Computed values

formula & system & theory & result \\
\hline
monoclinic (P21/c) Hf0.5Zr0.5O2 with Al on 12.5% of the cation sites, Ce on 6.25% of the cation sites and compensating vacancies on 3.12% of the O sites & stress-free, one quasi-random Hf13Zr13Al4Ce2O62 cell & r²SCAN+rVV10 & monoclinic angle 98.9 °; volume per cation 34.30 Å3 \\
P21/c monoclinic phase of HfO2 with Ti dopants occupying 25% of cation sites & zero stress, one Hf24Ti8O64 special quasirandom structure (SQS) & r²SCAN+rVV10 & monoclinic angle 99.3 °; volume per cation 33.04 Å3 \\
monoclinic (P21/c) ZrO2 with Al on 12.5% of the cation sites and Nb on 12.5% of the cation sites & stress-free, one quasi-random Zr24Al4Nb4O64 cell & r²SCAN+rVV10 & monoclinic angle 98.2 °; volume per cation 33.94 Å3 \\
monoclinic (P21/c) ZrO2 with La on 6.25% of the cation sites, Gd on 6.25% of the cation sites and compensating vacancies on 3.12% of the O sites & stress-free, one quasi-random Zr28La2Gd2O62 cell & r²SCAN+rVV10 & monoclinic angle 97.7 °; volume per cation 35.94 Å3 \\
P21/c-phase ZrO2 doped with germanium (3.12% of cations) and containing uncompensated oxygen vacancies (3.12% of oxygen sites) & zero stress, one Zr31GeO62 special quasirandom structure (SQS) & r²SCAN+rVV10 & monoclinic angle 99.2 °; volume per cation 35.08 Å3 \\
ZrO2 in the monoclinic P21/c phase with cation-site fractions of 6.25% Al and 3.12% Ce and a compensating O-site vacancy fraction of 1.56% & zero stress, one Zr29Al2CeO63 special quasirandom structure (SQS) & r²SCAN+rVV10 & monoclinic angle 99.0 °; volume per cation 34.80 Å3 \\
monoclinic (P21/c) HfO2 with Y on 6.25% of the cation sites and compensating vacancies on 1.56% of the O sites & clamped to the polar phase's (001) plane at -3% biaxial strain, in its own lowest orientation, one quasi-random Hf30Y2O63 cell & r²SCAN+rVV10 & monoclinic angle 97.6 °; volume per cation 33.19 Å3; in-plane film stress, averaged over the two in-plane directions (tensile > 0) -14.5 GPa \\
P21/c monoclinic phase of Hf0.5Zr0.5O2 with Ce dopants occupying 3.12% of cation sites & zero stress, one Zr16Hf15CeO64 special quasirandom structure (SQS) & r²SCAN+rVV10 & monoclinic angle 99.1 °; volume per cation 34.89 Å3 \\
Gd-Ta co-doped m-Hf0.5Zr0.5O2 (P21/c), 6.25 cat% Gd and 6.25 cat% Ta & zero stress, one Hf14Zr14Gd2Ta2O64 special quasirandom structure (SQS) & r²SCAN+rVV10 & monoclinic angle 99.1 °; volume per cation 34.88 Å3 \\
P21/c monoclinic phase of HfO2 with Ti dopants occupying 18.8% of cation sites & zero stress, one Hf26Ti6O64 special quasirandom structure (SQS) & r²SCAN+rVV10 & monoclinic angle 99.3 °; volume per cation 33.38 Å3 \\
Mg-doped monoclinic HfO2 (P21/c) with Mg on 9.38% of cation sites and charge-compensating vacancies on 4.69% of O sites & zero stress, one Hf29Mg3O61 special quasirandom structure (SQS) & r²SCAN+rVV10 & monoclinic angle 99.2 °; volume per cation 34.04 Å3 \\
Sc-doped monoclinic Hf0.75Zr0.25O2 (P21/c) with Sc on 6.25% of cation sites and charge-compensating vacancies on 1.56% of O sites & zero stress, one Hf23Zr7Sc2O63 special quasirandom structure (SQS) & r²SCAN+rVV10 & monoclinic angle 99.3 °; volume per cation 34.43 Å3 \\